Calculated properties

r²SCAN predicts that tetragonal KInTe2 (I4/mcm, tetragonal) has a calculated direct gap Eg,dir of 1.565 eV. HSE06@PBE predicts that orthorhombic AlB2N3 (Cmc2_1, orthorhombic) (pressure: 4 GPa) has a calculated direct gap Eg,dir of 6.117 eV. HSE06@PBE gives tetragonal HfGeO4 (hafnium germanate) (P-4m2, tetragonal) (same cell size and shape as HfSnO4) a calculated direct gap Eg,dir of 1.451 eV. HSE06@PBE predicts that hexagonal KNbSe2 (P6_3/mmc, hexagonal) ((0001)-plane biaxial strain: -3%) has a calculated direct gap Eg,dir of 1.728 eV. HSE06@PBE gives tetragonal InGaAl2N4 (I-4, tetragonal) a calculated direct gap Eg,dir of 3.289 eV. PBE gives orthorhombic ordered Hf0.25Zr0.75O2 (Pmm2, orthorhombic) a calculated direct gap Eg,dir of 4.229 eV. PBE0@PBE predicts that Cd2SSe (P3m1) has a calculated direct gap Eg,dir of 2.333 eV. PBE0 gives tetragonal ScTlTe2 (I4/mcm, tetragonal) a calculated direct gap Eg,dir of 2.416 eV. RPBE predicts that trigonal SiSe2 (silicon(IV) selenide) (P3_121, trigonal) has a calculated direct gap Eg,dir of 1.828 eV. PBE gives TaSbO5 (Pm) (-1.5% biaxial strain in the (001) plane) a calculated direct gap Eg,dir of 2.138 eV. HSE06@PBE predicts that monoclinic AlIn2Ga3N6 (Cm, monoclinic) (uniaxial ε_[100] = +1.5%, ε⊥ = 0) has a calculated direct gap Eg,dir of 1.961 eV. Experiment gives unstrained SrTaNO2 (I4/mcm) an optical gap of 2.1 eV (powder, diffuse reflectance onset). PBE+SOC gives perovskite SrTaNO2 (I4/mcm, tetragonal) ((100)-plane biaxial strain: +3%) a calculated direct gap Eg,dir of 0.909 eV. PBE0@PBE predicts that a 2D form of ordered WS0.5Se1.5 has a calculated direct gap Eg,dir of 2.693 eV. r²SCAN gives monoclinic TaNbO5 (Pm, monoclinic) a calculated direct gap Eg,dir of 2.790 eV. GW (G₀W₀@PBE) predicts that tetragonal HfTiZr2O8 (I-42m, tetragonal) ((001)-plane biaxial strain: +1.5%) has a calculated direct gap Eg,dir of 5.277 eV. PBEsol gives orthorhombic ordered Mg0.5Cd0.5F2 (Cmmm, orthorhombic) ((010)-plane biaxial strain: +3%) a calculated direct gap Eg,dir of 4.123 eV. HSE06@PBE gives a sheet of Sn3GeS4 a calculated direct gap Eg,dir of 1.956 eV. HSE06@PBE gives monoclinic SnGeSb4Se8 (Cm, monoclinic) a calculated direct gap Eg,dir of 0.506 eV. HSE06@PBE gives Al3BN4 (Pm) (at 2 GPa) a calculated direct gap Eg,dir of 5.605 eV. rSCAN gives ScNbCo2Bi2 (R3m) a calculated direct gap Eg,dir of 1.273 eV. As measured, RbCl (Fm-3m) has a band gap of 8.5 eV (rock salt, mostly low-temperature values). r²SCAN+D3(BJ) gives rock-salt rubidium chloride a calculated direct gap Eg,dir of 5.657 eV. PBE0@PBE gives trigonal ordered GaTe0.75S0.25 (P3m1, trigonal) ((0001) biaxial strain, ε∥ = -3%, ε⊥ = 0) a calculated direct gap Eg,dir of 1.724 eV. PW91 gives CdZnSi2O6 (R3) a calculated direct gap Eg,dir of 3.212 eV. PBE0@PBE predicts that cubic ordered Zn0.25Cd0.75Te (P-43m, cubic) has a calculated direct gap Eg,dir of 2.336 eV.